compound; space group; theory; result
La2MgCoSn; P4/mmm, tetragonal; r2SCAN; "unscreened plasma energy of the conduction electrons 3.32 eV; lowest bare plasma energy over all polarisations 2.59 eV; ħω of the lowest plasmon 12.26 eV; total solar absorptance of an opaque surface 43 %; light transmittance τv of a 10 nm layer 31 %; width of the energy range where the principal components of Re ε differ in sign 0.00 eV"
Pd8As; I4/mmm; r2SCAN; "unscreened plasma energy of the conduction electrons 4.69 eV; lowest bare plasma energy over all polarisations 4.54 eV; −ε1/ε2 at 633 nm 0.77; total solar absorptance of an opaque surface 28 %; light transmittance τv of a 10 nm layer 22 %; width of the energy range where the principal components of Re ε differ in sign 0.00 eV"
Ca3PdCu8; R3m; r2SCAN; "unscreened plasma energy of the conduction electrons 4.11 eV; lowest bare plasma energy over all polarisations 3.90 eV; ħω of the lowest plasmon 9.35 eV; −ε1/ε2 at 633 nm 0.64; total solar absorptance of an opaque surface 31 %; light transmittance τv of a 10 nm layer 35 %"
CuCoTe4; C2/m; r2SCAN; "unscreened plasma energy of the conduction electrons 3.76 eV; lowest bare plasma energy over all polarisations 2.46 eV; ħω of the lowest plasmon 17.80 eV; −ε1/ε2 at 633 nm 0.30; total solar absorptance of an opaque surface 39 %; light transmittance τv of a 10 nm layer 22 %"
Pd4InSn; C2/m, monoclinic; r2SCAN; "unscreened plasma energy of the conduction electrons 7.17 eV; lowest bare plasma energy over all polarisations 6.99 eV; −ε1/ε2 at 633 nm 0.76; total solar absorptance of an opaque surface 30 %; light transmittance τv of a 10 nm layer 43 %; width of the energy range where the principal components of Re ε differ in sign 0.00 eV"
PdAu2Zn3; P4/mmm, tetragonal; r2SCAN; "unscreened plasma energy of the conduction electrons 8.46 eV; lowest bare plasma energy over all polarisations 7.75 eV; ħω of the lowest plasmon 11.79 eV; −ε1/ε2 at 633 nm 4.7; total solar absorptance of an opaque surface 18 %; light transmittance τv of a 10 nm layer 54 %"
TiCoRhIr; Pmmm, orthorhombic; r2SCAN; "unscreened plasma energy of the conduction electrons 4.48 eV; lowest bare plasma energy over all polarisations 3.08 eV; ħω of the lowest plasmon 11.74 eV; total solar absorptance of an opaque surface 37 %; light transmittance τv of a 10 nm layer 9 %; width of the energy range where the principal components of Re ε differ in sign 0.00 eV"
BaPd2GeSe4; I-42m, tetragonal; r2SCAN+rVV10; "unscreened plasma energy of the conduction electrons 1.92 eV; lowest bare plasma energy over all polarisations 1.65 eV; ħω of the lowest plasmon 14.44 eV; total solar absorptance of an opaque surface 65 %; light transmittance τv of a 10 nm layer 55 %; width of the energy range where the principal components of Re ε differ in sign 0.00 eV"
Pt5Au; C2/m, monoclinic; r2SCAN; "unscreened plasma energy of the conduction electrons 6.30 eV; lowest bare plasma energy over all polarisations 5.35 eV; −ε1/ε2 at 633 nm 1.0; total solar absorptance of an opaque surface 21 %; light transmittance τv of a 10 nm layer 20 %; width of the energy range where the principal components of Re ε differ in sign 0.00 eV"
MgAg2Sb; P4/mmm, tetragonal; r2SCAN; "unscreened plasma energy of the conduction electrons 6.21 eV; lowest bare plasma energy over all polarisations 5.90 eV; ħω of the lowest plasmon 11.83 eV; total solar absorptance of an opaque surface 39 %; light transmittance τv of a 10 nm layer 15 %; width of the energy range where the principal components of Re ε differ in sign 0.00 eV"
Hf3In5; Cmmm, orthorhombic; r2SCAN; "unscreened plasma energy of the conduction electrons 4.23 eV; lowest bare plasma energy over all polarisations 3.49 eV; ħω of the lowest plasmon 13.28 eV; total solar absorptance of an opaque surface 42 %; light transmittance τv of a 10 nm layer 18 %; width of the energy range where the principal components of Re ε differ in sign 0.00 eV"
Hf6C2ON3; C2/m; r2SCAN; "unscreened plasma energy of the conduction electrons 5.13 eV; lowest bare plasma energy over all polarisations 4.25 eV; ħω of the lowest plasmon 19.02 eV; −ε1/ε2 at 633 nm 1.7; total solar absorptance of an opaque surface 28 %; light transmittance τv of a 10 nm layer 48 %"